Computed values

ωB97M(2) with measured sublimation enthalpies run on reaction Rh(EtCp)(CO)2(g) + 41/2 H2O2(g) → Rh(s) + 9 CO2(g) + 25 H2O(g) (remark: the same calculation in ωB97M-V missed its lab check) finished: ΔrH(298 K) = -68.13 eV
CCSD(T) with measured sublimation enthalpies run on reaction MoOCl3(g) + 3/2 HCHO(g) → Mo(s) + CO2(g) + 1/2 CO(g) + 3 HCl(g) finished: ΔrH(298 K) = -1.10 eV
ωB97M-V with measured sublimation enthalpies run on reaction RuCp2(g) + 25/2 O2(g) → Ru(s) + 10 CO2(g) + 5 H2O(g) (remark: this method missed its lab check) finished: ΔrH(298 K) = -54.68 eV